Calculated properties

Within r2SCAN, LiNi$_{5}$ in P$\bar{6}$2m is found to have a ΔH$_{f}$ of 0.1 eV atom⁻¹. Ba$_{3}$GeTe$_{4}$ in P4/mmm was studied in MACE-MPA-0 (machine-learned potential), where its lowest zone-centre optic mode frequency (negative when imaginary) equals -138.1 1/cm. Within PET-OMat-S (machine-learned potential), In$_{2}$Lu$_{6}$Pd in P$\bar{6}$2m is found to have a B$_{0}$ of 56 GPa. Ag3P11 in Cm was studied in r2SCAN, where its effective mass of electrons equals 0.51 m₀.